* TiNiSi4 in F222, on the lattice of TiNiGe4: r2SCAN+rVV10 density of states within about 0.2 eV of the Fermi level 0.514 states/eV per atom